hydroxylated wurtzite ZnO(101̄0) with 3.0 terminal OH, 3.0 bridging OH and 3.0 H₂O per nm², surface O atom (bonded to H and Zn, and to In of the adsorbate; accepting an H bond from O; 0.1 Å above the adsorbate-free surface's top heavy atom) beside the adsorbed product of the step O-H* + InMe3 → O-InMe2* + CH4, adsorption density 0.75 nm⁻²; r²SCAN+rVV10 (remark: the product may have lower forms); d(O–H): 0.97 angstrom; d(O–Zn): 1.96 angstrom; O–In(ads) bond length: 2.24 angstrom; hydrogen-bond distance to the H of the donor O–H group: 1.87 angstrom
hydroxylated (1̄11) surface of monoclinic HfO₂ with 2.3 terminal and 2.3 bridging OH groups per nm², surface O atom (bonded to H and 3 Hf; donating an H bond to Cl; 1.1 Å below the adsorbate-free surface's top heavy atom) beside reacted SiMeCl3 (split into CH3Cl2Si (on Hf and O) and Cl (on Hf)), adsorption density 0.76 nm⁻²; r²SCAN+rVV10 (remark: other products may be lower); d(O–H): 0.98 angstrom; min. O-Hf bond distance: 2.20 angstrom; largest bond length d(O–Hf): 2.43 angstrom; H···Cl distance as donor D in D–H···Cl: 2.29 angstrom
clean Co(0001), O atom (bonded to H, and to 3 Co of the surface) of intact adsorbed OH, adsorption density 1.19 nm⁻²; r²SCAN+rVV10; d(O–H): 0.96 angstrom; adsorbate–surface O–Co bond length: 1.98 angstrom; height along the surface normal, measured from the adsorbate-free slab's topmost heavy atom: 1.4 angstrom
bare Pt(111), O atom (bonded to H and C; donating an H bond to O) of intact adsorbed acetylacetone (enol), coverage 0.94 per nm²; r²SCAN+rVV10; d(O–H): 1.02 angstrom; d(O–C): 1.31 angstrom; H···O distance as donor D in D–H···O: 1.55 angstrom; height along the surface normal, measured from the adsorbate-free slab's topmost heavy atom: 2.9 angstrom
clean (111) facet of bixbyite-structured Y₂O₃, surface O atom (bonded to H and 3 Y; 0.2 Å above the adsorbate-free surface's top heavy atom) beside reacted HCl (split into Cl (on Y) and H (on O)), adsorption density 0.52 nm⁻²; r²SCAN+rVV10 (remark: other products may be lower); d(O–H): 0.96 angstrom; min. O-Y bond distance: 2.39 angstrom; largest bond length d(O–Y): 2.42 angstrom
hydroxylated (010) face of beta-Ga₂O₃ bearing 5.8 terminal and 5.8 bridging OH groups per square nanometer, surface O atom (bonded to H and Ga, and to Ga of the adsorbate; 0.3 Å below the adsorbate-free surface's top heavy atom) beside the adsorbed product of the step O-GaMe2* + H2O → O-GaMe(OH)* + CH4 (earlier: GaMe3 binds at O-H and loses Me as CH4), adsorption density 0.73 nm⁻²; r²SCAN+rVV10 (remark: the product may have lower forms); d(O–H): 0.96 angstrom; d(O–Ga): 1.96 angstrom; O–Ga(ads) bond length: 1.96 angstrom
bare 4H-polytype SiC(112̄0), O atom (bonded to H and C) of intact adsorbed acetylacetone (enol), adsorption density 0.93 nm⁻²; r²SCAN+rVV10 (remark: at best metastable, as a reacted form is lower); d(O–H): 0.98 angstrom; d(O–C): 1.44 angstrom; height along the surface normal, measured from the adsorbate-free slab's topmost heavy atom: 2.0 angstrom